formula; system; functional; remark; core-level Rh 3d5/2 binding energy (from the Fermi level, calibrated to one measured line) [eV]; core-level Rh 3d5/2 binding-energy shift (relative to the substrate's own line) [eV]
bare Rh(111); "surface Rh atom (bonded to H and 9 Rh, and to C and Pt of the adsorbate; 0.1 Å above the adsorbate-free surface's top heavy atom) beside intact adsorbed Pt(MeCp)Me3, coverage 1.01 per nm²"; RPBE ΔSCF on r2SCAN+rVV10 geometries; "its lab check passed, but had no case like this; partly dissociated, with a bond stretched by over 18%"; 307.12; -0.10